{"compound": "TiCoSn", "space_group": "Pnma", "system": "Zn substituting for Sn, 1 in 8", "method": "HSE06", "remark": "doubtful: the average over energy may be far from the value at the Fermi level itself, and can even change the other way", "density of states within about 0.4 eV of the Fermi level [states/eV per atom]": 0.378}
{"compound": "Ir2Co3Ag", "space_group": "P3m1", "system": "(11-20) surface, 6.6 Å film", "method": "r2SCAN", "surface energy [J/m2]": 2.17}